Simulation summary

According to r²SCAN+U fit to orders, Monte Carlo, Cr2OCl2 (C2/c) has a Néel point from a spin-model fit to magnetic orders of 163 K.

At the evGW0 level, ZnTe (F-43m) shows a calculated bandgap of 2.52 eV. In experiments on it, the band gap is 2.26 eV (298 K).